First-principles data

Sn2PtS3Se3 [P3m1, #156], uniaxially strained by +1% along [1-100]; r2SCAN+D3(BJ); calculated minimum direct energy gap: 1.443 eV
Zn2Cd2SSe2Te [Amm2, #38]; vdW-DF-C09; calculated minimum direct energy gap: 0.395 eV
Pb6CdSTe6 [R3m, #160], -1% (0001) biaxial strain; r2SCAN; calculated minimum direct energy gap: 0.967 eV
RbInAs [C2/m]; HSE06; calculated minimum direct energy gap: 1.257 eV
sodium lithium zinc telluride NaLiZnTe2 [P3m1, #156], -1.5% (0001) biaxial strain; HSE06; calculated minimum direct energy gap: 1.857 eV; m_h* (harmonic average over directions): 0.445 m0; E_strained − E_unstrained: 3.048 meV/atom; half-trace of the in-plane stress tensor (compression negative): -1.113 GPa
C9H7N3 [P-1, #2]; HSE06+D3(BJ); calculated minimum direct energy gap: 2.985 eV
mercury cadmium sulfide HgCd4S5 [I-4, #82]; LDA; calculated minimum direct energy gap: 0.491 eV
magnesium gallium sulfide Mg2Ga2S5 [P-3m1, #164]; r2SCAN+D3(BJ); calculated minimum direct energy gap: 1.885 eV
In8As7Sb [P-4m2, #115], +2.4% (001) biaxial strain; HSE12; calculated minimum direct energy gap: 0.273 eV
Zr3SiO8 [I-42m, #121]; HSE06; calculated minimum direct energy gap: 5.910 eV; m_h* (harmonic average over directions): 2.034 m0
Li2SiWO6 [R3, #146]; HSE06; calculated minimum direct energy gap: 4.685 eV; polycrystalline shear modulus in the Voigt-Reuss-Hill approximation: 48.47 GPa; Young's modulus (Voigt–Reuss–Hill average): 126.2 GPa; elastic modulus C11: 305.9 GPa; elastic modulus C12: 133.0 GPa; elastic modulus C13: 18.83 GPa
barium aluminum niobium oxide Ba2AlNbO6 [Fm-3m, #225]; HSE06; calculated minimum direct energy gap: 4.621 eV